Simulation summary

We ran r²SCAN on a (0001) slab of Nb3 Se4 [P63/m, no. 176] (3.4 Å film) and found that its ⟨dNN⟩ is 2.551 Å, its slab thickness d between the centres of the outermost atoms is 4.229 Å and its shortest interatomic distance d_min is 2.546 Å.
When the point defect Mo_Se^0 (site 8 of 8) in Mo2 Se8 Ta1 W1 [Cm, no. 8] (24-atom cell) is calculated with rVV10, the average DOS within approximately ±0.4 eV of the Fermi level is 0.147 states/eV per atom.
When the point defect Ti_Sn in O4 Sn1 Sr2 [P42/ncm, no. 138] (1 in 4) is calculated with r2SCAN+rVV10, the substitution energy is -4.7 eV.
When the (100) surface of Rb2N3I [P4/mbm] (12.4 Å film) is calculated with PET-OMAD-S (machine-learned potential), the surface energy γ is 0.2 J m⁻².
When Cd1 N6 Ta2 Zn3 [C2, no. 5] is calculated with PET-OMAD-S (machine-learned potential), the E_f is -0.4 eV per atom.
We ran r2SCAN+rVV10 on a neutral Fe vacancy (next to 4 Fe, 7 Ni and 1 Pt) in Fe6PtNi5 [Cmmm] (36-atom cell) and found that its average DOS within approximately ±0.4 eV of the Fermi level is 0.629 states/eV per atom, its spin polarisation in the vicinity of the Fermi level is -56.00 %, its total spin magnetic moment of the cell is 61.15 μB and its maximum local spin moment is 3.168 μB.
We ran LDA on a (100)-oriented film of In3 Zn2 (about 11 Å thick, with Mg for the outermost In) and found that its average DOS within approximately ±0.2 eV of the Fermi level is 0.432 states/eV per atom.
When Mg2Pd3As2 [C2/m] is calculated with MVS, the average DOS within approximately ±0.4 eV of the Fermi level is 0.363 states/eV per atom.
When P substituting for Te (site 1 of 2) in BaIn2Te4 [Cccm] (1 in 16) is calculated with SOGGA, the total spin magnetic moment of the cell is 1.003 μB and the maximum local spin moment is 0.288 μB.
We ran GGA-PBEsol on a (11-20) slab of In1 Sc1 Se2 [R-3m, no. 166] (7.7 Å film) and found that its surface energy γ is 0.6 J m⁻².
When a (10-10)-oriented film of Al5 Cu1 Y3 (about 12 Å thick (on the ordered crystal's own axes)) is calculated with optB86b-vdW+U+SOC, the average DOS within approximately ±0.2 eV of the Fermi level is 0.501 states/eV per atom.
We ran HSEsol on the (010) surface of CuBiS2 [Fdd2] (9.7 Å film) (remark: doubtful: the cells may differ in a second way, such as a distortion that only some of them made, so their differences needn't come from the stated change) and found that its CBM depth below vacuum is 3.6 eV.
When Al1 Lu2 O6 Sc1 [C2/m, no. 12] is calculated with DSH, the calculated largest eigenvalue gap in the neighborhood of the Fermi level is 6.809 eV and the calculated HOMO-LUMO energy gap ΔEHL is 6.809 eV.
When bulk BaAl2S4 (cubic, Pa-3) is measured, the band gap is 4.1 eV. When the (100) surface of BaAl2S4 [I422] (15.3 Å film) is calculated with HSEsol+SOC, the calculated minimum direct band gap is 4.453 eV.
We ran HSE on the point defect Pb_Nb (5-fold site) in γ-Nb4N3 [I4/mmm, no. 139] (1 in 20) and found that its substitution energy is 6.1 eV.
In experiments on Ge1 Hf1 O4 (I41/a), a = 4.862 Å (scheelite, X-ray diffraction). When Ge1 Hf1 O4 [I41/a, no. 88] is calculated with HSE, the unit-cell parameter a is 4.852 Å and the c is 10.51 Å.